DFT results

* PtLa8Ge5 (I-4), In(Ge) defect (site 2 of 2), 1 in 10: r2SCAN unit-cell edge length a 9.311 Å, unit-cell parameter c 9.540 Å, average nearest-neighbor distance at the 8-coordinate dopant site 3.337 Å, volume change per atom 1.051 %
* Rb3Li2I5 (Immm): r2SCAN average volume per atom 39 Å³ per atom
* BiZrHf (Pnma), Pb(Bi) defect, 1 in 8: SevenNet-l3i5 (machine-learned potential) substitutional energy 0.3 eV
* Hf2In2O7 (C2/m): PBEsol average volume per atom 15 Å³ per atom
* YSc2In3N6 (P4mm), neutral Sc-on-In antisite (site 1 of 3), 48-atom cell: r2SCAN0 calculated widest DOS gap near the Fermi level E_F 2.450 eV, calculated E_gap (HOMO-LUMO) 2.450 eV
* CoPS (Pmn21), (010) surface, 17.5 Å film: PBEsol surface energy 1.7 J/m2
* Cu5Ni4Co (C2/m): PBEsol total magnetic moment per atom 0.3 μB/atom
* AlTa2C MAX phase (P63/mmc), Co(Ta) defect, 1 in 16: r2SCAN unit-cell edge length a 3.077 Å, unit-cell parameter c 13.77 Å, average nearest-neighbor distance at the 3-coordinate dopant site 2.075 Å, volume change per atom -1.191 %
* TaYN2O (Pmc21): HSE06 E_f -2.1 eV atom⁻¹
* ScZrTe (P4/nmm), W substituting for Sc, 1 in 8: r2SCAN+SOC (remark: doubtful: it includes the strain energy of another functional's geometry) substitutional energy 4.0 eV
* Pt3Se4Te2, In substituting for Pt (next to 3 Se and 3 Te) in a sheet, 1 in 9: TM calculated widest DOS gap near the Fermi level E_F 0.789 eV, calculated E_gap (HOMO-LUMO) 0.000 eV
* YLaO2(10-10) slab (R-3m), 11.0 Å film: r2SCAN work function φ 2.6 eV
* Zn4Si3GeAs8 (C2): PBEsol average volume per atom 22 Å³ per atom
* Sn2ZrHfS8 (C2/m), Hf(i)^{0} defect, 24-atom cell, from the pure elements: HSE06 (remark: doubtful: it includes the strain energy of another functional's geometry) defect formation energy -3.5 eV
* AlAuPd2 (P4/mmm): r2SCAN density of states N(E) averaged over approximately E_F ± 0.4 eV 0.300 states/eV per atom
* InAl3Cu4La3 (R3m): PET-OMat-S (machine-learned potential) transverse sound velocity v_t of the polycrystalline aggregate 2.133 km/s, Debye characteristic temperature from elastic data 256.7 K
* MgPb2N6Ge6O6 (R-3): r2SCAN average volume per atom 15 Å³ per atom
* Cu2ZnSiS2Te2 (C2): r2SCAN+D3(BJ) calculated widest DOS gap near the Fermi level E_F 1.180 eV, calculated E_gap (HOMO-LUMO) 1.180 eV
* InTi8(001) slab (I4/mmm), 7.8 Å film: r2SCAN work function φ 3.9 eV
* CoFe6(110) slab (I4/mmm), 5.9 Å film: r2SCAN surface energy 2.6 J/m2
* Hf2TiNi4Ge4 (Immm), neutral Hf vacancy, 33-atom cell: PBEsol density of states N(E) averaged over approximately E_F ± 0.4 eV 0.553 states/eV per atom
* Hf3BSe3 (P21/m), Vac(B)^{0} defect, 28-atom cell: HSE06 density of states N(E) averaged over approximately E_F ± 0.4 eV 0.205 states/eV per atom
* actinium oxychloride(100) slab (P4/nmm), 10.5 Å film: SCAN E_vac − E_CBM 1.1 eV
* V8Sn (I4/mmm), (101) surface, 11.5 Å film: HISS density of states N(E) averaged over approximately E_F ± 0.2 eV 0.469 states/eV per atom
* Cs2UO4 (I4/mmm), (100) surface, 6.5 Å film: r2SCAN surface energy 0.5 J/m2
* Ca5Sr4Ba4 (I4/m): PET-OMAD-S (machine-learned potential) E_f 0.0 eV atom⁻¹
* HgK2SeTe(010) slab (P21/m), 9.1 Å film: r2SCAN+D3(BJ)-ATM surface energy 0.3 J/m2
* Pd7Cu2 (C2/m): PET-OMAD-S (machine-learned potential) average volume per atom 14 Å³ per atom
* MnGeCl4 (C2/m), two-dimensional crystal, 2 layers: PBEsol+SOC total magnetic moment per atom 0.8 μB/atom
* K2MnI5 (I4mm), (100) surface, 8.3 Å film: HSE06 average nearest-neighbor distance 2.963 Å, film thickness (nucleus to nucleus) 7.334 Å, minimum interatomic distance 2.706 Å
* BaMnPF (P4/nmm), (100) surface, 7.9 Å film: r2SCAN surface energy 0.8 J/m2
* SnGe2(001) slab (I41/amd), 18.0 Å film, hydrogen-capped: r2SCAN E_vac − E_CBM 4.3 eV